First-principles data

Formula  Space group  Case  Theory  Result
BaTaO3  Pm-3m  -  DFT (PBEsol)  crystallographic density D$_x$ 8.949 g/cc; ⟨d$_{NN}$⟩ 2.209 Å; a 4.081 Å; average Ta-site bond length (6 nearest neighbors) 2.040 Å
Cr1 Mo2 N4 Nb1  P$\bar{3}$m1, No. 164  -  DFT (PBE)  mean atomic volume 9.9 Å³ per atom
Cd3Zn3TeS2Se3  P31m  -  HSE06@PBE  computed direct band gap 1.688 eV
Ce3TiO8  C2/m  -  HSE03  computed bandgap 3.12 eV
C5 Hf2 W1 Zr2  R$\bar{3}$m, No. 166  (0001) in-plane biaxial strain of -1%  DFT (PBEsol)  ε$_⊥$ (normal to the (0001) plane) 0.660 %
Al1 In1 O6 Sc2  R3, No. 146  -  MACE-MPA-0 (machine-learned potential)  formation enthalpy -3.01 eV/atom
Zr4GaAlC2  P-6m2  -  DFT (PBEsol)  formation enthalpy -0.76 eV/atom
Si2 Ta1 Ti1  Immm, No. 71  -  DFT (PBE)  a 3.571 Å; length of lattice vector b 4.553 Å; c-axis length 7.520 Å; crystallographic density D$_x$ 7.740 g/cc; ⟨d$_{NN}$⟩ 2.580 Å; d$_{min}$(Si–first shell) 2.566 Å